formula; case; method; remark; initial-state Ga 1s core-level binding energy shift relative to the Ga average in the defect-free film [eV]; initial-state Ga 1s core-level binding energy shift relative to the same atom in the defect-free structure [eV]
amorphous InGaZnO4 of low density (5.24 g/cm³); "Ga atom (with a share of the trapped electrons; neighbours O at 1.81 and 1.94 Å; H at 1.82 Å; nearest metal In at 2.61 Å; 1.72 Å from the defect) at an O vacancy holding one H (charge -1; as H on metal; the missing O was bonded to 2 Ga and 1 Zn; nearest metals Ga at 1.7 Å, Ga at 1.8 Å, Zn at 3.1 Å, Zn at 3.3 Å and In at 3.4 Å)"; DFT (r2SCAN); "not checked against measurements; a learned potential made the glass; metals trap two of the electrons, and in HSE06 such forms are almost never as stable as charge +1; without the cell's charged background, about 0.2 eV higher per unit of positive charge; with the core hole its sign may differ"; 0.55; 0.95